Simulation summary

GGA-PBEsol run on TaNbW2 (P4/mmm) finished: bulk elastic modulus = 257 GPa